Simulation summary

InGaZnO₄ with an amorphous structure, O atom (bonded to 1 In, 1 Ga and 1 Zn; 3.04 Å from the defect) at an O vacancy holding one H (charge +1; as H on metal; the missing O was bonded to 1 In and 3 Zn; nearest metals Zn at 1.8 Å, Zn at 2.0 Å, In at 2.2 Å, Zn at 2.6 Å and Ga at 3.3 Å)
functional: HSE06 on r²SCAN geometries
remark: such values missed their lab check; a learned potential made the glass
quadrupole coupling C_Q of ¹⁷O: 4.91 MHz